{"formula": "a (001) superlattice of perovskite SrTiO3 and SrZrO3", "case": "3 and 1 cation planes in turn, stress-free, space group Pc, pseudocubic axes a ≤ b", "xc": "PBEsol", "remark": "the same calculation in PBEsol on the r2SCAN+rVV10 structure missed its lab check", "high-frequency dielectric constant along a": 5.53, "bb component of the electronic dielectric tensor": 5.53, "ε∞ along c": 5.70}
{"formula": "rutile tin dioxide", "sg": "P4_2/mnm", "case": "rhenium substitutional on tin, ground-state structure at each charge state q", "xc": "r2SCAN", "remark": "the supercell may bias an open shell's anisotropy; not checked against measurements", "algebraically smallest eigenvalue of Pij, the elastic dipole tensor, in the +2 charge state with EF at the valence-band edge (positive if the crystal expands) [eV]": -9.5, "elastic dipole tensor, middle principal component, q = +2, EF at VBM, positive if the defect expands the lattice [eV]": -3.9, "highest principal component of the elastic dipole tensor, P_max (charge state +2, Fermi level at the valence band maximum, positive for expansion of the host) [eV]": -3.5}
{"formula": "monoclinic zirconia", "case": "pair made of a gallium substitutional on zirconium and a tantalum substitutional on zirconium, charge -1, spin 1/2, about C1 symmetry, nucleus: Zr with 7 O at 2.04 to 2.28 Å, 3.42 Å from the atom with the most spin", "xc": "PBEsol on HSE06 geometries", "remark": "not checked against measurements", "⁹¹Zr quadrupole coupling constant CQ [MHz]": -21.3}
{"formula": "otherwise clean Si0.5Ge0.5(001)(2×1) of an unrelaxed epilayer lattice-locked to silicon, −2.0% biaxial strain", "case": "reaction NH* → N* + H* (decomposition of an adsorbed fragment; the group's H moves to a surface Ge atom that is bonded to its site) bridging neighbouring atoms of two dimers in one row (Si and Si), 2.36 nm² surface cell", "xc": "rev-vdW-DF2//r2SCAN+rVV10", "remark": "not checked against measurements; one random arrangement of the alloy; the surface rearranged as it relaxed", "ΔrE [eV]": 0.77, "reaction energy into the product at the optimal site identified [eV]": 0.47}
{"formula": "tantalum", "sg": "Im-3m", "case": "interstitial chromium diffusion", "xc": "optB86b-vdW on r2SCAN geometries", "remark": "not checked against measurements", "highest saddle-point energy along the Cr diffusion path relative to bulk Cr [eV]": 3.95}
{"formula": "amorphous InZnO_x (In/Zn = 1/5)", "case": "O atom (bonded to 1 In and 3 Zn at 1.97 to 2.18 Å) (the higher in coupling of 2 such), defect-free, melt-quenched sample 3", "xc": "r2SCAN", "remark": "such values missed their lab check; a learned potential made the glass", "C_Q(¹⁷O) [MHz]": 1.66, "ηQ": 0.37}
{"formula": "As3≡Ga• dangling bond near the HfO2/GaAs(110) interface", "case": "1.0 Å into the GaAs from interface 2, the lower (110) face of GaAs against HfO2, total charge 0, reaction: Ga• + HCl → Ga-Cl + H", "xc": "LC-ωPBE", "remark": "one path at one site in one model; the released atom ends up bonded, not free; an end point may not be fully relaxed; not checked against measurements", "activation energy of the forward reaction [eV]": 0.66, "energy of the transition state relative to the final state [eV]": 1.88, "reaction energy (negative = exothermic) [eV]": -1.21}
{"formula": "Al vacancy near the pseudomorphic Al0.25Ga0.75N/GaN(0001) interface", "case": "Ga-polar (0001) GaN/Al0.25Ga0.75N interface 1, 1.6 Å into the Al0.25Ga0.75N, site with 4 N bonds", "xc": "HISS", "remark": "one site in one model; the defect moves or rebonds away from this site; the same calculation in HSE06 missed its lab check", "effective correlation energy U_eff at charge state +3 [eV]": 1.13}
{"formula": "interstitial H near the Si3N4/GaN interfaces on both polar faces", "case": "within GaN at 2.3 Å from interface 1, formed by its Ga face (0001) and Si3N4, bonding changes from 1 N at charge +1 to 2 Ga at charge -1", "xc": "HSE06", "remark": "one site in one model; this method missed its lab check", "isotropic 1H hyperfine splitting constant of the atom bearing the most spin density, in the 0 charge state [MHz]": 1162.3}
{"formula": "bare θ-TaN(0001), ending in Ta", "case": "surface Ta atom (bonded to H and 3 N; level with the adsorbate-free surface's top heavy atom; one of 3 alike) beside reacted iPrOH (split into C3H7O (on Ta) and H (on Ta)), θ = 1.12 nm⁻²", "xc": "r2SCAN ΔSCF on r2SCAN+rVV10 geometries", "remark": "its lab check passed, but had no case like this; the surface is metastable, as it has a lower form; other products may be lower", "Ta 4f7/2 core-level shift with respect to the substrate line [eV]": -0.85, "initial-state contribution to the Ta 4f7/2 core-level shift relative to the substrate peak [eV]": -0.42, "final-state (screening) contribution to the Ta 4f7/2 binding energy shift from the substrate line [eV]": -0.43}
{"formula": "zircon (ZrSiO4)", "case": "pair made of a lanthanum substitutional on zirconium and the oxygen vacancy, charge 0, spin 1/2, about Cs symmetry, nucleus: O with 1 Si at 1.63 Å and 2 Zr at 2.13 to 2.34 Å, 3.3 Å from the atom with the most spin, mean of 2 alike", "xc": "r2SCAN on HSE06 geometries", "remark": "this charge is never the stable one; the sign means little, as η is near 1", "nuclear quadrupole coupling constant of ¹⁷O [MHz]": -2.77}
{"formula": "AlF/Ir(100)", "case": "surface cell area 1.19 nm²", "xc": "harmonic free energies on rev-vdW-DF2", "remark": "not checked against measurements; rough, and ignores reactions; a lower bound, as no denser layer was counted", "θeq at 200 °C and 10 Pa AlF [per nm²]": 13.4, "θeq at 300 °C and 10 Pa AlF [per nm²]": 13.4, "θeq at 400 °C and 10 Pa AlF [per nm²]": 13.4}
{"formula": "zinc sulfide", "sg": "F-43m", "case": "S substituting for Zn at the core of the S-core 30° Shockley partial, Burgers vector 1/6⟨112⟩, line along ⟨110⟩, glide plane (111), core structure: glide set, unreconstructed, one defect per 15.2 Å of line", "xc": "r2SCAN", "remark": "this method missed its lab check in Si; the clean core has a lower form, which was corrected for; the core shifts or is rebuilt, so it depends on the defects' spacing", "dislocation binding energy for a Fermi level 0.99 eV above the valence band maximum, positive if attractive [eV]": 1.34, "dislocation binding energy for a Fermi level 2.47 eV above the valence band maximum, positive if attractive [eV]": 0.34}
{"formula": "atomic H adsorbed on Al-terminated D023-ZrAl3(110)", "xc": "rev-vdW-DF2", "net atoms-in-molecules (AIM) charge of the adsorbate [e]": -0.83, "ΔΦ upon adsorption (1 adsorbate per 1.47 nm²) [eV]": -0.01, "harmonic ν_max of the adsorbate [cm^-1]": 1036}
{"formula": "bare NiSi (010) substrate (Pnma axes, b < a, c)", "case": "N atom (bonded to 2 C and Ta, and to Si of the surface) of intact adsorbed Ta(NtBu)(NEt2)3, θ = 0.44 nm⁻²", "xc": "r2SCAN ΔSCF on r2SCAN+rVV10 geometries", "remark": "not checked against measurements; the thin slab distorts; the surface is metastable, as it has a lower form", "core-level N 1s binding-energy shift (relative to N bonded to 2 C and Ta in gaseous Ta(NtBu)(NEt2)3, after adding the adsorbate-free surface's work function) [eV]": 1.15, "initial-state part of the N 1s shift (relative to N bonded to 2 C and Ta in gaseous Ta(NtBu)(NEt2)3, after adding the adsorbate-free surface's work function) [eV]": 3.05, "final-state (screening) part of the N 1s shift (relative to N bonded to 2 C and Ta in gaseous Ta(NtBu)(NEt2)3, after adding the adsorbate-free surface's work function) [eV]": -1.90}
{"formula": "Cu2O(111) (clean surface)", "case": "surface O atom (bonded to 2 Cu, and to Si of the adsorbate; level with the adsorbate-free surface's top heavy atom) beside reacted SiH2(NEt2)2 (split into C8H21N2Si (on Cu and O) and H (on Cu)), θ = 0.81 nm⁻²", "xc": "HSE06 ΔSCF on r2SCAN+rVV10 geometries", "remark": "its lab check passed, but had no case like this; another termination may be more stable; the surface is metastable, as it has a lower form; includes a rearrangement of the slab; other products may be lower", "O 1s binding energy (referenced to the vacuum level of the adsorbate-free surface, calibrated to one measured line) [eV]": 536.30, "O 1s core-level shift with respect to the substrate line [eV]": 0.63}
{"formula": "uncovered (110) surface of TiO2 in the rutile structure", "case": "ligand transfer O* + COCl2 → O-COCl* + Cl*, which hands Cl to a top Ti atom (originally bonded to 5 O), 1.15 nm² surface cell", "xc": "HSE06-D3(BJ)//r2SCAN+rVV10", "remark": "not checked against measurements; sensitive to the slab's thickness", "E_ads before reaction (negative = bound) [eV]": -0.90, "ΔE_rxn (separated reactants → product) [eV]": -2.41}
{"formula": "layered hexagonal AlN alloyed with Mg and Hf (8.33% and 8.33% of the cation sublattice, respectively), flat layers imposed", "case": "in-plane lattice fixed to that of wurtzite (0001) at -3% biaxial strain, one Al40Mg4Hf4N48 special quasirandom structure", "xc": "r2SCAN", "remark": "not checked against measurements", "a-axis lattice constant [Å]": 3.080, "lattice constant c [Å]": 4.719}
{"formula": "clean amorphous Al2O3 surface", "case": "surface Al atom (bonded to 4 O, and to O of the adsorbate; 1.1 Å below the adsorbate-free surface's top heavy atom) beside intact adsorbed MeOH, θ = 0.90 nm⁻²", "xc": "r2SCAN on r2SCAN+rVV10 geometries", "remark": "one small patch, and a learned potential made the glass; at best metastable, as a reacted form is lower", "Bader charge on Al in the ground state [e]": 2.49, "net Bader charge of the core-ionized aluminum atom, core-hole charge included [e]": 2.96}
{"formula": "reaction WO2Cl2(g) + 1/2 CH3CH2OH(g) → W(s) + CO2(g) + 2 HCl(g) + 1/2 H2O(g)", "xc": "ωB97M(2) with measured sublimation enthalpies", "remark": "the same calculation in ωB97M-V missed its lab check", "change in enthalpy on reaction, ΔH, at 298 K [eV]": 1.70}
{"formula": "one Cd atom on free-standing monolayer 1H-MoTe2 with one Te vacancy in the upper face", "case": "where it lands from below", "xc": "r2SCAN+rVV10", "remark": "this method missed its lab check", "height above the mid-plane of the sheet [Å]": -4.82}
{"formula": "Ru(0001) with 1 ML of H in fcc sites", "case": "C atom (bonded to 3 F, and to Ru of the surface) of intact adsorbed CF3, θ = 0.99 nm⁻²", "xc": "r2SCAN ΔSCF on r2SCAN+rVV10 geometries", "remark": "not checked against measurements; at best metastable, as a reacted form is lower", "XPS chemical shift of C 1s vs. C bonded to 4 H in CH4(g) (adsorbate-free surface work function added) [eV]": 3.47, "initial-state C 1s binding energy shift (vs. C bound to 4 H in gaseous CH4, work function of the adsorbate-free surface added) [eV]": 6.98, "final-state (FS) term of the C 1s CLS (ref. C bound to 4 H in CH4 gas, adsorbate-free surface WF added) [eV]": -3.51}
{"formula": "gas-phase formation of W(CH3O)2Cl4 and HCl from W(CH3O)Cl5 and CH3OH by protonolysis", "xc": "ωB97X-D3(BJ)", "298 K reaction entropy at 1 bar [J/(mol K)]": -32.1, "zero-point vibrational energy contribution to the heat of reaction [kJ/mol]": -7.8}
{"formula": "(111)-stacked superlattice of perovskite-structured SrTiO3 and BaZrO3", "case": "3/1 superlattice, fully relaxed, space group R3, pseudocubic axes with a ≤ b ≤ c", "xc": "r2SCAN+rVV10", "remark": "this method missed its lab check; functionals disagree on how polar it is; the cell is polar, so this may be a frozen ferroelectric's response; omits the quantum motion that keeps real SrTiO3 non-polar", "fraction of the a-axis ionic permittivity due to the soft mode": 0.22, "relative contribution of the soft mode to the lattice dielectric constant along b": 0.22, "soft-mode dielectric strength normalised to the sum over all polar phonons (E ∥ c)": 0.22}
{"formula": "Ni at the coincidence interface of Ru(0001) with Si-terminated 3C-SiC(111)", "case": "substituting for Ru 1.2 Å from the interface plane, one solute atom per 0.76 nm², matched at 4:3 surface cells, rotated by 30°, SiC strained by 1.4% and 1.4%", "xc": "r2SCAN", "remark": "not checked against measurements; an idealized interface, with no sites tried inside the SiC", "solute segregation energy, referenced to a substitutional site in bulk Ru (negative values favour segregation) [eV]": -0.56}
{"formula": "c-indium oxide", "case": "pair made of an aluminum substitutional on indium and a nitrogen substitutional on oxygen, charge 0, spin 1/2, on the In site with 6 O at a mean 2.18 Å, about C1 symmetry, nucleus: O with 1 Al at 2.01 Å and 3 In at 2.21 to 2.26 Å, 2.68 Å from the atom with the most spin", "xc": "HSE06", "¹⁷O isotropic hyperfine coupling constant [MHz]": -20.9, "anisotropic part b of the ¹⁷O hyperfine interaction (A∥ = a_iso + 2b) [MHz]": -11.2, "nuclear quadrupole coupling constant of ¹⁷O [MHz]": 2.18, "quadrupolar asymmetry parameter ηQ": 0.72, "Voronoi atomic spin population ρ [electrons]": 0.064, "atomic s spin population ρs (PAW sphere) [electrons]": 0.003}
{"formula": "oxidation of the Si-Si bond of SiH-Si by H2O2 with HCl in water, at a corner of a ten-atom silicon cage capped with H as on a (111) face (cluster model)", "case": "3 additional explicit water molecules, 1 M preassociated etchant, single-step oxidation", "xc": "ωB97M-V/SMD//B3LYP-D4", "remark": "this method missed its lab check", "gas-phase electronic contribution to the activation free energy at 25 °C [kJ/mol]": 113.1, "implicit solvation term in ΔG‡ (25 °C) [kJ/mol]": -36.9, "zero-point energy contribution to the Gibbs free energy of activation at 25 °C [kJ/mol]": -0.5, "thermal contribution to the activation enthalpy (excluding zero-point energy) at 25 °C [kJ/mol]": 0.3, "−TΔS‡ at 25 °C [kJ/mol]": 55.4}
{"formula": "near-interface Si vacancy in HfO2/Si(001)", "case": "1.6 Å into the Si from interface 2, the lower (001) face of Si against HfO2, at a site bonded to 4 Si", "xc": "r2SCAN", "remark": "one site in one model; a metastable level in HSE06; a nearby site is lower; a lower state of another sort isn't counted; includes a wider rearrangement of the stack; not converged with the cell's size; a charge may be bound only by the small cell; the same calculation in HSE06 missed its lab check", "ε(0/-1) − E_VBM, Si [eV]": 0.20}
{"formula": "vapor-phase addition of CH3OH to MoO2(C5H7O2)2 to form MoO(CH3O)(C5H7O2)2(OH)", "case": "acac: acetylacetonate", "xc": "transition-state theory with Eckart tunneling on PW6B95-D3(BJ)//ωB97X-D3(BJ)", "remark": "not checked against measurements; part of the path wasn't followed, so the barrier may be higher; may be far slower at low pressure", "log10 of the high-pressure-limit rate constant (cm³ molecule⁻¹ s⁻¹) at 100 °C": -28.6, "log10 of the high-pressure-limit rate constant (cm³ molecule⁻¹ s⁻¹) at 200 °C": -25.8, "log10 of the high-pressure-limit rate constant (cm³ molecule⁻¹ s⁻¹) at 300 °C": -24.0, "log10 of the high-pressure-limit rate constant (cm³ molecule⁻¹ s⁻¹) at 400 °C": -22.7}
{"formula": "threefold-coordinated Si atom bonded to two Si and one O, close to the Al2O3/Si(001) interface", "case": "0.6 Å into the Si from interface 1, the upper (001) face of Si against Al2O3, total charge 0, reaction: among the atoms of Si-H + HCl, a step that breaks Si-H and O-H and forms Si-Cl, Al-O and H-H", "xc": "r2SCAN+rVV10 + transition-state theory with a kT/h prefactor", "remark": "one path at one site in one model; a more direct path may be much lower; not checked against measurements", "order of magnitude, log10(k/s⁻¹), of the forward rate with zero-point vibrational energy correction at 125 °C": 0.5, "order of magnitude, log10(k/s⁻¹), of the forward rate with zero-point vibrational energy correction at 400 °C": 5.8}
{"formula": "an O vacancy in amorphous In-Ga-Zn oxide (In:Ga:Zn = 1:4:1)", "case": "mean over sites", "xc": "r2SCAN + transition-state theory", "remark": "a learned potential made the glass; not checked against measurements", "log10 of the vacancy hop rate (s⁻¹), lowest-barrier hop, charge state +2, 100 °C": 4.4, "log10 of the vacancy hop rate (s⁻¹), lowest-barrier hop, charge state +2, 250 °C": 6.9, "log10 of the vacancy hop rate (s⁻¹), lowest-barrier hop, charge state +2, 400 °C": 8.3}
{"formula": "adsorbate-free hexagonal La2O3(0001)", "case": "surface O atom (bonded to O and 3 La; 1.4 Å below the adsorbate-free surface's top heavy atom) beside reacted SF6 (split into F4S (on La) and 2 × F (on La)), θ = 0.83 nm⁻²", "xc": "r2SCAN on r2SCAN+rVV10 geometries", "remark": "other products may be lower", "Bader charge on O in the ground state [e]": -0.76}